## (10-14) NiCl2, reaction Ni* + 2 Cl* + 2 CH3SH(g) → Ni vacancy + Ni(SCH3)2(g) + 2 HCl(g) at a top Ni atom (originally bonded to 5 Cl), 1.44 nm² cell
ωB97M-V//r2SCAN+rVV10 results
remark: r2SCAN+rVV10 missed its lab check on which materials etch; another spin state is close in energy
energy of the overall reaction per atom removed: 4.45 eV

## (0001)-oriented Ru with a (2×2) superstructure of hcp-bound O (one O per four surface Ru atoms), reaction Ru(dmbd)(CO)3 → C9H9O3Ru* + H* (by C-H scission, on the surface's metal atoms; Ru(dmbd)(CO)3 = tricarbonyl(2,3-dimethylbutadiene)ruthenium), 1.01 nm² cell
r2SCAN+rVV10 results
d_TS(C–H) of the bond cleaved in the reaction: 1.60 Å
lower bound on ν_imag of the transition state: 1023 cm-1

## a-In–Ga–Zn–O with cation ratio In:Ga:Zn = 1:2:1, O atom (bonded to 1 In, 1 Ga and 1 Zn; 3.91 Å from the defect) at an O vacancy holding one H (charge -1; as H on metal; the missing O was bonded to 1 In and 2 Ga; nearest metals In at 1.6 Å, Ga at 1.7 Å, Ga at 2.0 Å, Zn at 3.4 Å and In at 3.8 Å)
HSE06 on r2SCAN geometries results
remark: such values missed their lab check; a learned potential made the glass; metals trap two of the electrons, and in HSE06 such forms are almost never as stable as charge +1
¹⁷O C_Q: 4.04 MHz

## two-atom system of uncharged K and Pb in free space, lowest electronic state found, relative to the separate atoms
scalar-relativistic Hartree-Fock results
remark: not checked against measurements; lacks spin-orbit coupling, which matters here
potential energy of interaction with the atoms 2.8 Å apart: -0.340 eV

## wurtzite AlN in P63mc, Ti on Al's site next to interstitial H, in its lowest form at each charge
DFT-r2SCAN results
remark: not checked against measurements
lowest principal elastic dipole moment at charge 0 (positive sign: defect expands the lattice): 6.3 eV
P_2 (q = 0), elastic dipole tensor eigenvalue with P_1 ≤ P_2 ≤ P_3 (positive for expansion): 7.7 eV
largest principal value of the elastic dipole tensor in charge state 0 (positive for lattice expansion): 8.2 eV

## non-crystalline InGaZnO4, O atom (bonded to 3 In and 1 Ga; 3.29 Å from the defect) at interstitial H (charge -1; as H on metal; nearest metals Zn at 1.7 Å, In at 1.9 Å, Zn at 2.4 Å, In at 3.1 Å and Ga at 3.5 Å)
LAK on r2SCAN geometries results
remark: such values missed their lab check; a learned potential made the glass; usually not the lowest form at this charge; the sign means little, as η is near 1
¹⁷O C_Q: 2.14 MHz

## bare Pnma-NiSi(010) (b < a, c), reaction MoCl5 → MoCl4* + Cl* at a full inhibitor layer of (dimethylamino)trimethylsilane (bound by SiMe3(NMe2) → SiC5H14N* + ½ H2; 0.9 per nm²), 1.13 nm² cell
r2SCAN+rVV10 results
remark: not checked against measurements; an unconfirmed saddle; the slab has a lower form
transition-state energy referenced to the reactants at infinite separation: -3.56 eV

## Ru(EtCp)2 adsorbed on hydroxylated bixbyite Y2O3(111), with 3.1 bridging OH per nm², coverage 0.52 per nm², intact
rev-vdW-DF2//r2SCAN+rVV10 results
remark: not checked against measurements
adsorbate binding energy E_b (more negative = stronger binding): -0.95 eV

## gaseous HfI(NMe2), name: (dimethylamido)iodohafnium
ωB97X-D3(BJ) results
net atomic charge of hafnium in the Hirshfeld scheme: 0.33 e
net atomic charge of iodine in the Hirshfeld scheme: -0.20 e
NMe₂ fragment Hirshfeld charge: -0.13 e

## gaseous InCl(PH3), name: chloro(phosphine)indium
binary-encounter-Bethe (BEB) theory on Hartree-Fock orbitals with an ωB97M-V threshold results
remark: not checked against measurements
total electron impact ionisation cross-section at 10 eV: 0.261 Å²
total electron impact ionisation cross-section at 12 eV: 1.03 Å²
total electron impact ionisation cross-section at 15 eV: 2.87 Å²
total electron impact ionisation cross-section at 20 eV: 5.99 Å²
total electron impact ionisation cross-section at 30 eV: 9.57 Å²
total electron impact ionisation cross-section at 50 eV: 12.2 Å²

## amorphous SiO2 with 4.1 OH/nm², HfCl4 adsorbed on a full inhibitor layer of bis(dimethylamino)dimethylsilane (bound by SiMe2(NMe2)2 + H* → SiC4H12N* + C2H7N; 2.1 per nm²), 1.45 nm² cell
r2SCAN+rVV10 results
remark: not checked against measurements; one patch of a glass that a learned potential made; the slab has a lower form
molecular E_ads, negative for exothermic adsorption: -1.10 eV

## germanium, Ni_Ge, net spin 1 μB at charge -1 and 2 μB at charge -2
DD-r2SCAN results
remark: the spin is unsure; such values missed their lab check
E_em^vert (e⁻ capture, initial q = -1): 0.25 eV
vertical photoionisation energy for electron release from charge state -2: 0.36 eV
classical (Franck-Condon) emission energy for radiative hole capture at charge -2: 0.34 eV
optical ionization energy (vertical) for hole detrapping from charge -1: 0.45 eV

## isolated nickel adatom on an unsupported 2H-WSe2 monolayer
DFT-HSE06 results
remark: such values missed their lab check
(+1/0) level relative to the valence band maximum: 0.66 eV
(+1/0) level's depth below the conduction band minimum: 1.42 eV
absolute (+1/0) transition level (vacuum level = 0): -4.82 eV

## gas-phase dissociative electron attachment e⁻ + V(NMe2)4 → V(NMe2)3⁻ + NMe2
r2SCAN-D4//ωB97X-D3(BJ) results
remark: not checked against measurements
minimum energy thermochemically required for the reaction at 0 K: 2.64 eV

## glassy Zn2SiO4, reaction Si-O + HF → Si-F + H-O of one molecule with one Si-O bond, mean over 2 typical bonds
rev-vdW-DF2 on r2SCAN+rVV10 geometries results
remark: barely checked against measurements; a learned potential made the glass; probably about 0.2 eV too low, to judge by coupled cluster on molecules; the search is unsure in glasses with a metal; many such bonds gave no path; the molecule may have easier ways to react; at some sites a higher saddle may lie on the way
transition-state energy relative to the gas-phase molecule and pristine glass: 1.20 eV

## ZrCp(NMe2)3 adsorbed on hydroxylated anatase TiO2(001), with 4.7 terminal OH per nm², coverage 0.78 per nm², reacted: ZrC11H24N3 (with H from the surface, on O)
r2SCAN+rVV10 results
remark: not checked against measurements; the real surface's reconstruction is left out; other products may be lower
reactive adsorption energy from the gas (negative if exothermic): -2.19 eV

## a rearranged form of bare C54-TiSi2(001), after adsorbing 15.3 H per nm², 1.57 nm² cell
r2SCAN+rVV10 results
remark: a rebuilt layer, which a real surface needn't reach; from a provisional projection
mean H-Ti ICOHP (added H bonded to 1 Si and 1 Ti): -1.35 eV
mean H-Ti bond order ICOBI (added H bonded to 1 Si and 1 Ti): 0.22
mean H-Si ICOHP (added H bonded to 1 Si and 1 Ti): -4.50 eV
mean H-Si bond order ICOBI (added H bonded to 1 Si and 1 Ti): 0.58

## Si(100) (2×1) reconstructed surface with every dimer atom capped by one H, PH3 adsorbed, 1.18 nm² cell
transition-state theory on HSE06-D3(BJ)//r2SCAN+rVV10 results
remark: not checked against measurements
log10 of the rate constant for non-dissociative desorption in s⁻¹ at 150 °C: 12.0
log10 of the rate constant for non-dissociative desorption in s⁻¹ at 250 °C: 12.4
log10 of the rate constant for non-dissociative desorption in s⁻¹ at 350 °C: 12.7
log10 of the rate constant for non-dissociative desorption in s⁻¹ at 450 °C: 12.9

## gaseous Zn(OMe)⁺, singlet, cation of: methoxozinc
ωB97X-D3(BJ) results
remark: the ion is at best metastable
net atomic charge of zinc in the Hirshfeld scheme: 1.06 e
Hirshfeld charge on the methoxy ligand: -0.06 e

## the gas-phase dissociative electron attachment e⁻ + InMe2(nBu) → InMe(nBu)⁻ + CH3
PBE0-D3(BJ)//ωB97X-D3(BJ) results
remark: not checked against measurements
minimum energy thermochemically required for the reaction at 0 K: 1.43 eV

## the gas-phase reaction W(OMe)6 + NH3 → W(NH2)(OMe)5 + MeOH
r2SCAN-D4//PBE0-D3(BJ) results
remark: not checked against measurements
reaction enthalpy change, ΔH_rxn (298 K): 52.3 kJ mol⁻¹

## gas-phase reaction Co(MeCp)(C4H6) → Co(MeCp) + butadiene, C4H6: butadiene
a collision-limit estimate on ωB97M(2)//PBE0-D3(BJ) results
remark: not checked against measurements; far from the other functionals
common logarithm of an upper bound on the high-pressure-limit rate constant in s⁻¹ at 200 °C: -26.3
common logarithm of an upper bound on the high-pressure-limit rate constant in s⁻¹ at 300 °C: -18.1
common logarithm of an upper bound on the high-pressure-limit rate constant in s⁻¹ at 400 °C: -12.3

## interstitial H in amorphous In-Ga-Zn oxide (In:Ga:Zn = 1:1:2), 162-atom sample no. 8
DD-PBE0 + transition-state theory with r2SCAN prefactors results
remark: a learned potential made the glass; the activation energy is too high, to judge by measurements
activation energy for defect diffusion (charge +1, 100–400 °C): 1.05 eV
lg(D_0 / cm² s⁻¹), charge state +1, Arrhenius fit over 100–400 °C: -2.1

## polar dissociation of an isolated BH(NH2)2 molecule to BH(NH2)⁺ and NH2⁻ by electron impact
CCSD(T)//ωB97X-D3(BJ) results
remark: not checked against measurements
minimum energy thermochemically required for the reaction at 0 K: 11.67 eV